Computed values

Q: What does r²SCAN give for ZnPbSe₂ in I-42d?
A: The energy of formation is -0.6 eV per atom.

Task: estimate the r²SCAN result for IrHf₂ in I4/mcm.
Answer: density 15.40 g/cm³, mean distance to the nearest neighbour 2.770 Å, lattice constant a 6.424 Å, lattice constant c 5.740 Å and mean distance from the Hf site to its 15 nearest neighbours 3.242 Å

Q: What does RPA@r2SCAN give for NiCoTi₂Si₂ in R3m?
A: The energy of formation is -0.3 eV per atom.

Task: estimate the r²SCAN result for Co₄Zr₆Si₃Ge₃ in Amm2.
Answer: density 7.101 g/cm³, mean distance to the nearest neighbour 2.472 Å, lattice constant a 13.00 Å, lattice constant b 3.863 Å, lattice constant c 10.11 Å and mean distance from the Zr site to its first shell of neighbours 3.073 Å

Q: What does r²SCAN give for Ni₂Co₃Fe₃ in P4mm (keeping the Fe₃Co₃Pt₂ lattice)?
A: The density of states within about 0.2 eV of the Fermi level is 0.649 states/eV per atom, the spin polarisation near the Fermi level is -58.49 % and the largest spin moment on one atom is 3.295 μB.

Task: estimate the rev-vdW-DF2 result for Hf₃ZrSSe₇ in Cm (remark: doubtful: the gap is so narrow that the bands may be inverted).
Answer: hole mass (harmonic mean over directions) 0.248 m_e

Task: estimate the PET-OMat-S (machine-learned potential) result for Ag₆AuCuSc₄ in I4mm.
Answer: elastic constant C44 47.46 GPa, Poisson's ratio (Hill average) 0.321, longitudinal speed of sound in a polycrystal 4.170 km/s, transverse speed of sound in a polycrystal 2.141 km/s and elastic Debye temperature 269.9 K

Task: estimate the HSE06+D3(BJ) result for SnPd₂S₆ in C2/m (remark: doubtful: it includes the strain energy of another functional's geometry).
Answer: energy of formation -0.4 eV per atom

Task: estimate the r²SCAN result for Sn₂K₂O₅ in C2/m (remark: doubtful).
Answer: hole mass (harmonic mean over directions) 4.603 m_e

Q: What does PBEsol give for Ga2Al2As3Sb in R3m?
A: The energy of formation is -0.3 eV per atom.

Task: estimate the r2SCAN+rVV10 result for BeMg7S6Se2 in P3m1.
Answer: mean electron mass 0.27 electron masses

Q: What does PBEsol+SOC give for InFe₅Mn₂ in I4/mmm?
A: The density of states within about 0.2 eV of the Fermi level is 1.254 states/eV per atom, the largest spin moment on one atom is 2.516 μB and the largest orbital moment on one atom, in size is 0.065 μB.

Task: estimate the PBEsol result for SrAlBi2 in P4/mmm.
Answer: elastic constant C13 30.90 GPa, elastic constant C33 64.32 GPa, elastic constant C44 21.02 GPa, Poisson's ratio (Hill average) 0.316, longitudinal speed of sound in a polycrystal 2.995 km/s and transverse speed of sound in a polycrystal 1.555 km/s

Q: What does r2SCAN+rVV10 give for PbHg2Zn2Se5 in R3m?
A: The calculated smallest direct gap is 0.223 eV.

Q: What does PBEsol give for SnZnAg₂S₄ in P-42c?
A: The volume is 22 Å³ per atom.

Q: What does HSE12 give for In₅Ag in I4/mcm (at 2 GPa)?
A: The calculated band gap is 0.0 eV.

Q: What does HSE06 give for Zn₂CdSe₂Te in P3m1?
A: The energy of formation is -0.7 eV per atom.

Task: estimate the PBEsol result for SnCoIrSc in F-43m.
Answer: elastic constant C12 144.3 GPa, elastic constant C44 96.57 GPa, largest spin moment on one atom 0.984 μB, Poisson's ratio (Hill average) 0.319, longitudinal speed of sound in a polycrystal 4.960 km/s and transverse speed of sound in a polycrystal 2.557 km/s

Q: What does SevenNet-l3i5 (machine-learned potential) give for CuPtO₂ in P2/m?
A: The shear modulus (Hill average) is 37.03 GPa, the Young's modulus (Hill average) is 102.8 GPa, the Poisson's ratio (Hill average) is 0.387, the longitudinal speed of sound in a polycrystal is 4.510 km/s, the transverse speed of sound in a polycrystal is 1.933 km/s and the elastic Debye temperature is 282.7 K.

Q: What does PET-MAD-S 1.6 (machine-learned potential) give for CdLiRb₂F₆ in Fm-3m (biaxial ε∥ = -1%, (001) plane)?
A: The volume is 15 Å³ per atom.

Q: What does r²SCAN give for Fe₂WTa₃ in P4/mmm?
A: The density of states within about 0.2 eV of the Fermi level is 0.671 states/eV per atom, the spin polarisation near the Fermi level is 20.00 % and the largest spin moment on one atom is 1.678 μB.

Q: What does PET-OMat-S (machine-learned potential) give for MnRb₃H₆ in Fm-3m?
A: The volume is 17 Å³ per atom.

Task: estimate the rev-vdW-DF2 result for AuCuNi₂S₈ in C2/m.
Answer: volume 17 Å³ per atom

Task: estimate the PBEsol result for Sn₆PdCu in R-3.
Answer: calculated band gap 0.0 eV